DFT results

With hybrid DFT (HSE06), we obtain for the (11-20) Mg2HgZnS4 surface (P3m1) (8.0 Å thin film) an average nearest-neighbor distance of 2.370 Å, a film thickness (nucleus to nucleus) of 6.828 Å and a closest atom–atom distance of 2.251 Å. Calculations on neutral H_{i} in Fe2TlS2 (I4/mmm) (25 atoms per supercell, pure elements as reference) with TM (remark: doubtful: it includes the strain energy of another functional's geometry) yield an E_form of 0.85 eV. With SCAN, we obtain for the (111) C surface (Fd-3m) (hydrogen-terminated film, 6.2 Å thick) an ionization potential of 3.95 eV. With DFT (r2SCAN), we obtain for CaY2As2 (P4/mbm) a unit-cell parameter a of 7.847 Å, a unit cell dimension c of 3.980 Å, a mass per unit volume of 4.984 g/cc, an average nearest-neighbor distance of 2.942 Å and a closest atom–atom distance of 2.932 Å.